First-principles data

HSE06 gives NbV2W9 [Immm] an energy of mixing from VW3 and NbW3 in the Fm-3m structure of 8.818 meV/atom.